{"compound": "polar orthorhombic (Pca21) HfO2 with Nb on 6.25% of the cation sites and N on 3.12% of the anion sites", "system": "stress-free, one quasi-random Hf30Nb2O62N2 cell, single domain, axis 1 the long one and 3 along the polarization as counted from fluorite", "method": "DFT (PBEsol)", "remark": "not checked against measurements", "e33 [C/m²]": -1.32, "e31 [C/m²]": -1.84, "e32 [C/m²]": -1.59, "e15 [C/m²]": -0.32, "e24 [C/m²]": 0.77}
{"compound": "Mg and Ti co-doped wurtzite AlN (16.7% and 16.7% of cation sites, respectively)", "system": "(0001) film, equibiaxial strain -2%, one SQS realization (Al32Mg8Ti8N48), single polarization domain", "method": "DFT (r2SCAN)", "remark": "not checked against measurements", "e33 [C/m²]": 1.28, "e31 [C/m²]": -0.66, "e15 [C/m²]": -0.35, "piezoelectric stress constant e31,f of a clamped thin film [C/m²]": -1.14}